Calculated properties

Task: estimate the GGA-PBEsol result for cubic dimolybdenum carbide (Mo2C) (space group No. 227).
Answer: density 9.307 g/cm³, mean nearest-neighbour (NN) spacing 2.108 Å, a-axis length 8.350 Å and mean Mo-site bond distance (CN = 3) 2.108 Å
Measurements on Mo2C (hexagonal L'3, P63/mmc) find a density of 9.06 g/cm³ (x-ray).

Q: What does GGA-PBE give for In3Ga5P8 (space group P3m1)?
A: The density is 4.261 g/cm³, the mean nearest-neighbour (NN) spacing is 2.427 Å, the a-axis length is 4.001 Å, the lattice constant c is 26.45 Å and the mean P-site bond distance (CN = 4) is 2.461 Å.

Task: estimate the GGA-PBEsol result for tetragonal Ca2HfZrO6 (space group No. 123).
Answer: density 5.429 g/cm³, mean nearest-neighbour (NN) spacing 2.208 Å, a-axis length 4.085 Å, lattice constant c 8.172 Å and mean Ca-site bond distance (CN = 12) 2.889 Å

Task: estimate the GGA-PBEsol result for tetragonal Zn6S5Se (space group No. 115).
Answer: density 4.433 g/cm³, mean nearest-neighbour (NN) spacing 2.332 Å, a-axis length 3.822 Å, lattice constant c 16.19 Å and mean Zn-site bond distance (CN = 4) 2.340 Å